Simulation summary

With HSE06 on r²SCAN geometries, we obtain for the recoil ejection of HfBr from the surface of surface of amorphous HfO₂, initially bare, where 2.5 O per nm² are each replaced by 2 Br (collective outward-normal kick to HfBr including bridging ligands, 3 Hf-O, 3 Hf-Br and 1 Br-Hf surface bonds, Hf 1.62 Å below the highest atom, 1.19 nm² cell, 0 K) (remark: not checked against measurements; a learned potential made the glass) an unrelaxed binding energy of HfBr (cost of removal as a neutral unit, all atoms fixed) of 18.50 eV.
With PBEsol on r²SCAN geometries, we obtain for the recoil ejection of Ge from the surface of initially clean asymmetric-dimer Ge(100)-p(2×2) with O added to a coverage of 0.8 × 10¹⁴ atoms/cm² (outward normal recoil of Ge (2 Ge-Ge, 1 Ge-O surface bonds, depth 0.07 Å below the top atom), cell area 1.28 nm², 0 K) (remark: the same calculation in r2SCAN missed its lab check on differences between elements' cohesive energies) a neutral Ge removal energy at frozen geometry of 5.79 eV.
With RPBE on r²SCAN geometries, we obtain for the recoil ejection of SiH3 from the surface of Si(110), with one H on each top Si atom, then modified (added H: 3.2 per nm²) (kick along the outward normal to the group SiH3 as a whole, which has 1 Si-Si bond to the surface and whose Si lies 0.91 Å below the highest atom, 1.25 nm² cell at 0 K) (remark: the same calculation in r2SCAN missed its lab check on differences between elements' cohesive energies) an unrelaxed binding energy of SiH₃ (cost of removal as a neutral unit, all atoms fixed) of 2.55 eV.
With DFT (r2SCAN), we obtain for the recoil ejection of O from the surface of Cu₂O(111) surface without adsorbates (outward normal impulse on the oxygen atom, bound to the surface via 3 copper neighbors and recessed 0.01 Å from the highest atom, 1.24 nm² simulation cell at 0 K) (remark: not checked against measurements) a neutral O removal energy at frozen geometry of 6.65 eV.